We ran r2SCAN with a full core hole on an O atom (neighbours In at 2.03 Å (which has 6 O), In at 2.06 Å (5 O), In at 2.16 Å (6 O)) in amorphous In-Ga-Zn oxide (In:Ga:Zn = 2:1:1) (defect-free, quenched sample 4, 1 eV broadening, energy scale calibrated to ZnO's measured peak) (remark: not checked against measurements; a learned potential made the glass) and found that its O K-edge absorption cross section at the 1st of 3 peaks is 0.82 Mb, its σ$_{abs}$ at O K-edge peak 2 of 3 is 0.74 Mb and its photoabsorption cross-section σ at the 3rd of 3 O K-edge peaks is 0.70 Mb.
When an O atom (neighbours Zn at 1.90 Å (which has 4 O), In at 2.04 Å (6 O), Zn at 2.12 Å (4 O), In at 2.24 Å (6 O)) in amorphous In-Ga-Zn oxide (In:Ga:Zn = 5:1:6) (defect-free, quenched sample 4, 1 eV broadening, energy scale calibrated to ZnO's measured peak) is calculated with LAK with a full core hole on r2SCAN geometries (remark: not checked against measurements; a learned potential made the glass), the O K-edge absorption cross section at the 1st of 3 peaks is 0.92 Mb, the σ$_{abs}$ at O K-edge peak 2 of 3 is 0.77 Mb and the photoabsorption cross-section σ at the 3rd of 3 O K-edge peaks is 0.38 Mb.
When an O atom (neighbours Ga at 1.86 Å (which has 4 O), Zn at 1.98 Å (5 O), Ga at 2.09 Å (6 O), In at 2.39 Å (3 O); 3.49 Å from the defect) at an O vacancy (charge 0; the missing O was bonded to 1 In, 1 Ga and 2 Zn; nearest metals In at 1.5 Å, Ga at 1.8 Å, Zn at 2.2 Å, Zn at 2.7 Å and Ga at 3.5 Å) in amorphous InGaZnO4 (cooled at 3 K/ps) (1 eV broadening, energy scale calibrated to ZnO's measured peak) is calculated with r2SCAN with a full core hole (remark: not checked against measurements; a learned potential made the glass; includes a lasting rearrangement of the glass), the O K-edge absorption cross section at the 1st of 2 peaks is 1.22 Mb and the σ$_{abs}$ at O K-edge peak 2 of 2 is 0.79 Mb.
We ran r2SCAN with a full core hole on an O atom (neighbours Zn at 1.98 Å (which has 4 O), In at 2.04 Å (4 O), In at 2.16 Å (5 O), Zn at 2.17 Å (5 O)) in amorphous In-Ga-Zn-O (In:Ga:Zn = 2:1:2) (defect-free, quenched sample 1, rearranged to a lower form, 1 eV broadening, energy scale calibrated to ZnO's measured peak) (remark: not checked against measurements; a learned potential made the glass) and found that its O K-edge absorption cross section at the 1st of 3 peaks is 0.82 Mb, its σ$_{abs}$ at O K-edge peak 2 of 3 is 1.04 Mb and its photoabsorption cross-section σ at the 3rd of 3 O K-edge peaks is 0.54 Mb.
We ran LAK with a full core hole on r2SCAN geometries on an O atom (of a hydroxyl; neighbours In at 2.22 Å (which has 6 O), In at 2.28 Å (5 O), In at 2.30 Å (5 O); H at 1.007 Å; 1.01 Å from the defect) at interstitial H (charge +1; as a hydroxyl; nearest metals In at 2.7 Å, Ga at 2.7 Å, In at 2.7 Å, In at 2.8 Å and In at 2.9 Å) in amorphous In-Ga-Zn-O (In:Ga:Zn = 4:1:1) (1 eV broadening, energy scale calibrated to ZnO's measured peak) (remark: not checked against measurements; a learned potential made the glass) and found that its O K-edge absorption cross section at the 1st of 2 peaks is 0.90 Mb and its σ$_{abs}$ at O K-edge peak 2 of 2 is 1.12 Mb.
When an O atom (neighbours Ga at 1.89 Å (which has 4 O), Zn at 1.98 Å (4 O), Zn at 2.01 Å (4 O), Zn at 2.03 Å (5 O)) in amorphous In-Ga-Zn-O (In:Ga:Zn = 4:2:3) (defect-free, quenched sample 2, 1 eV broadening, energy scale calibrated to ZnO's measured peak) is calculated with r2SCAN with half a core hole (remark: not checked against measurements; a learned potential made the glass), the O K-edge absorption cross section at the 1st of 3 peaks is 1.11 Mb, the σ$_{abs}$ at O K-edge peak 2 of 3 is 0.95 Mb and the photoabsorption cross-section σ at the 3rd of 3 O K-edge peaks is 0.33 Mb.
We ran LAK with a full core hole on r2SCAN geometries on an O atom (neighbours Ga at 1.87 Å (which has 4 O), Zn at 1.92 Å (4 O), In at 2.10 Å (5 O), Zn at 2.31 Å (4 O)) in amorphous In-Ga-Zn oxide (In:Ga:Zn = 3:1:1) (defect-free, quenched sample 3, 1 eV broadening, energy scale calibrated to ZnO's measured peak) (remark: not checked against measurements; a learned potential made the glass) and found that its O K-edge absorption cross section at the 1st of 3 peaks is 1.24 Mb, its σ$_{abs}$ at O K-edge peak 2 of 3 is 0.89 Mb and its photoabsorption cross-section σ at the 3rd of 3 O K-edge peaks is 0.44 Mb.
We ran r2SCAN with a full core hole on an O atom (neighbours Zn at 1.93 Å (which has 4 O), Zn at 1.96 Å (2 O), Zn at 1.97 Å (5 O), In at 2.12 Å (5 O); 3.06 Å from the defect) at an O vacancy (charge 0; the missing O was bonded to 1 In and 3 Zn; nearest metals Zn at 1.4 Å, Zn at 1.8 Å, Zn at 1.9 Å, In at 2.3 Å and Zn at 3.0 Å) in a-InZnO (In:Zn = 1:1) (1 eV broadening, energy scale calibrated to ZnO's measured peak) (remark: not checked against measurements; a learned potential made the glass) and found that its O K-edge absorption cross section at the 1st of 3 peaks is 0.82 Mb, its σ$_{abs}$ at O K-edge peak 2 of 3 is 1.02 Mb and its photoabsorption cross-section σ at the 3rd of 3 O K-edge peaks is 0.40 Mb.
We ran LAK with a full core hole on r2SCAN geometries on an O atom (neighbours Ga at 1.84 Å (which has 4 O), Ga at 1.95 Å (5 O), Ga at 1.99 Å (6 O)) in am-Ga$_2$O$_3$ (defect-free, quenched sample 1, 1 eV broadening, energy scale calibrated to ZnO's measured peak) (remark: not checked against measurements; a learned potential made the glass) and found that its O K-edge absorption cross section at the 1st of 2 peaks is 1.07 Mb and its σ$_{abs}$ at O K-edge peak 2 of 2 is 0.99 Mb.
We ran r2SCAN with a full core hole on an O atom (of a hydroxyl; neighbours In at 2.18 Å (which has 6 O), In at 2.20 Å (5 O), Zn at 2.33 Å (5 O); H at 0.983 Å; 0.98 Å from the defect) at interstitial H (charge +1; as a hydroxyl; nearest metals In at 2.5 Å, In at 2.7 Å, Zn at 2.8 Å, In at 2.9 Å and In at 3.0 Å) in amorphous In-Ga-Zn-O (In:Ga:Zn = 5:1:3) (1 eV broadening, energy scale calibrated to ZnO's measured peak) (remark: not checked against measurements; a learned potential made the glass) and found that its O K-edge absorption cross section at the 1st of 3 peaks is 1.03 Mb, its σ$_{abs}$ at O K-edge peak 2 of 3 is 1.04 Mb and its photoabsorption cross-section σ at the 3rd of 3 O K-edge peaks is 0.95 Mb.
We ran r2SCAN with a full core hole on an O atom (neighbours Ga at 1.80 Å (which has 4 O), Zn at 2.06 Å (5 O), In at 2.09 Å (6 O)) in amorphous In-Ga-Zn-O (In:Ga:Zn = 2:2:1) (defect-free, quenched sample 4, 1 eV broadening, energy scale calibrated to ZnO's measured peak) (remark: not checked against measurements; a learned potential made the glass) and found that its O K-edge absorption cross section at the 1st of 3 peaks is 1.01 Mb, its σ$_{abs}$ at O K-edge peak 2 of 3 is 1.00 Mb and its photoabsorption cross-section σ at the 3rd of 3 O K-edge peaks is 0.41 Mb.
When an O atom (neighbours Ga at 1.86 Å (which has 4 O), Zn at 1.94 Å (4 O), In at 2.21 Å (5 O); 2.61 Å from the defect) at an O vacancy (charge +2; the missing O was bonded to 2 In and 2 Zn; nearest metals Zn at 2.4 Å, In at 2.4 Å, In at 2.4 Å, Zn at 2.9 Å and Zn at 3.4 Å) in amorphous In-Ga-Zn oxide (In:Ga:Zn = 1:1:4) (1 eV broadening, energy scale calibrated to ZnO's measured peak) is calculated with r2SCAN with half a core hole (remark: not checked against measurements; a learned potential made the glass), the O K-edge absorption cross section at the 1st of 2 peaks is 1.18 Mb and the σ$_{abs}$ at O K-edge peak 2 of 2 is 0.45 Mb.
We ran r2SCAN with a full core hole on an O atom (neighbours Ga at 1.92 Å (which has 5 O), In at 2.15 Å (6 O), In at 2.22 Å (6 O), In at 2.28 Å (6 O)) in a-InGaO (In:Ga = 1:1) (defect-free, quenched sample 1, 1 eV broadening, energy scale calibrated to ZnO's measured peak) (remark: not checked against measurements; a learned potential made the glass) and found that its O K-edge absorption cross section at the 1st of 3 peaks is 0.84 Mb, its σ$_{abs}$ at O K-edge peak 2 of 3 is 0.79 Mb and its photoabsorption cross-section σ at the 3rd of 3 O K-edge peaks is 0.91 Mb.
When an O atom (neighbours Ga at 1.85 Å (which has 4 O), Zn at 1.92 Å (4 O), Zn at 1.93 Å (4 O)) in amorphous In-Ga-Zn-O (In:Ga:Zn = 1:3:2) (defect-free, quenched sample 2, 1 eV broadening, energy scale calibrated to ZnO's measured peak) is calculated with r2SCAN with half a core hole (remark: not checked against measurements; a learned potential made the glass), the O K-edge absorption cross section at the 1st of 3 peaks is 1.15 Mb, the σ$_{abs}$ at O K-edge peak 2 of 3 is 0.99 Mb and the photoabsorption cross-section σ at the 3rd of 3 O K-edge peaks is 0.77 Mb.
When an O atom (neighbours In at 2.03 Å (which has 4 O), In at 2.15 Å (5 O), In at 2.36 Å (6 O); 1.37 Å from the defect) at an O vacancy (charge +2; the missing O was bonded to 3 In; nearest metals In at 2.1 Å, In at 2.3 Å, In at 2.5 Å, In at 2.9 Å and In at 3.4 Å) in amorphous In-Ga-Zn-O (In:Ga:Zn = 10:1:1) (1 eV broadening, energy scale calibrated to ZnO's measured peak) is calculated with LAK with a full core hole on r2SCAN geometries (remark: not checked against measurements; a learned potential made the glass), the O K-edge absorption cross section at the 1st of 3 peaks is 1.09 Mb, the σ$_{abs}$ at O K-edge peak 2 of 3 is 0.52 Mb and the photoabsorption cross-section σ at the 3rd of 3 O K-edge peaks is 0.47 Mb.
When an O atom (neighbours Zn at 2.00 Å (which has 4 O), Zn at 2.00 Å (4 O), Ga at 2.09 Å (5 O), In at 2.16 Å (6 O)) in amorphous In-Ga-Zn-O (In:Ga:Zn = 3:1:2) (defect-free, quenched sample 1, 1 eV broadening, energy scale calibrated to ZnO's measured peak) is calculated with LAK with a full core hole on r2SCAN geometries (remark: not checked against measurements; a learned potential made the glass), the O K-edge absorption cross section at the 1st of 4 peaks is 0.82 Mb, the σ$_{abs}$ at O K-edge peak 2 of 4 is 0.74 Mb, the photoabsorption cross-section σ at the 3rd of 4 O K-edge peaks is 0.74 Mb and the O K-edge XAS peak cross-section (peak 4 of 4) is 0.63 Mb.
When an O atom (neighbours Zn at 1.89 Å (which has 4 O), Zn at 1.93 Å (4 O), Zn at 2.04 Å (4 O), Zn at 2.40 Å (5 O)) in amorphous In-Ga-Zn-O (In:Ga:Zn = 1:1:2) (defect-free, quenched sample 2, 1 eV broadening, energy scale calibrated to ZnO's measured peak) is calculated with r2SCAN with a full core hole (remark: not checked against measurements; a learned potential made the glass), the O K-edge absorption cross section at the 1st of 2 peaks is 1.19 Mb and the σ$_{abs}$ at O K-edge peak 2 of 2 is 0.51 Mb.
When an O atom (neighbours Ga at 1.86 Å (which has 4 O), Ga at 1.98 Å (4 O), Zn at 2.06 Å (4 O), Zn at 2.08 Å (4 O); 3.01 Å from the defect) at an O vacancy (charge 0; the missing O was bonded to 2 Ga and 1 Zn; nearest metals Ga at 1.3 Å, Ga at 1.7 Å, Zn at 2.3 Å, Ga at 3.1 Å and Zn at 3.1 Å) in amorphous In-Ga-Zn oxide (In:Ga:Zn = 1:3:6) (1 eV broadening, energy scale calibrated to ZnO's measured peak) is calculated with LAK with a full core hole on r2SCAN geometries (remark: not checked against measurements; a learned potential made the glass), the O K-edge absorption cross section at the 1st of 2 peaks is 1.40 Mb and the σ$_{abs}$ at O K-edge peak 2 of 2 is 0.96 Mb.
We ran LAK with a full core hole on r2SCAN geometries on an O atom (neighbours Zn at 1.89 Å (which has 4 O), Ga at 1.90 Å (5 O), In at 2.26 Å (6 O), In at 2.29 Å (6 O)) in amorphous In-Ga-Zn-O (In:Ga:Zn = 1:2:1) (defect-free, quenched sample 2, rearranged to a lower form, 1 eV broadening, energy scale calibrated to ZnO's measured peak) (remark: not checked against measurements; a learned potential made the glass) and found that its O K-edge absorption cross section at the 1st of 3 peaks is 0.98 Mb, its σ$_{abs}$ at O K-edge peak 2 of 3 is 0.67 Mb and its photoabsorption cross-section σ at the 3rd of 3 O K-edge peaks is 0.59 Mb.